First-principles data

Calculations on an atomically thin sheet of rhombohedral Nb2Mo2O11 (space group R-3m, rhombohedral) (2-layer slab) with DFT-PBEsol yield a computed smallest direct gap of 2.211 eV.

With DFT-HSE06, we obtain for a hafnium-on-tantalum substitution in tetragonal TiTa2 (space group I4/mmm, tetragonal) (site fraction 1/18) a density of states within about 0.4 eV of the Fermi level of 1.210 states/eV per atom.